rubidium scandium mercury bromide (RbScHgBr$_6$) in P312, (11$\bar{2}$0) face, 3.5 Å thick layer | r2SCAN+D3(BJ) | electron affinity: 3.58 eV
Cu$_2$HgGeS$_2$Te$_2$(110) slab in Fmm2, 8.7 Å thick layer | PBEsol (remark: doubtful: the cells may differ in a second way, such as a distortion that only some of them made, so their differences needn't come from the stated change) | electron affinity: 4.71 eV
scheelite scandium orthovanadate(001) slab, 13.2 Å thick layer | HSE06 | electron affinity: 4.82 eV
Sn$_2$GeSi(001) slab in P2$_1$/m, H-capped slab of thickness 20.9 Å | TASK | electron affinity: 3.74 eV
K$_2$CdSbH(100) slab in P2$_1$/m, 21.2 Å thick layer | LAK | electron affinity: 1.00 eV
Cs-Na-Bi compound CsNa$_2$Bi in P$\bar{3}$m1, (10$\bar{1}$1) face, 8.9 Å thick layer | sX-LDA | electron affinity: 2.66 eV
barium strontium cadmium arsenide (BaSrCdAs$_2$) in Cmc2$_1$, (110) face, 8.7 Å thick layer | r²SCAN | electron affinity: 1.91 eV
NaBa$_2$O$_6$I(110) slab in Fm$\bar{3}$m, 8.8 Å thick layer | PBEsol | electron affinity: 3.61 eV
magnesium cadmium oxide (MgCdO$_2$) in Pmmn, (100) face, 9.4 Å thick layer | HISS | electron affinity: 3.39 eV
Ga4SiO8 in C2/m, (001) surface, 22.6 Å film | r²SCAN | electron affinity: 5.11 eV
potassium cadmium tin sulfide (K$_2$CdSnS$_4$) in C2, (100) face, 17.7 Å thick layer | PBEsol | electron affinity: 3.95 eV
CdO, (110) film, about 11 Å thick, with Zn for the outermost Cd | LDA | electron affinity: 5.74 eV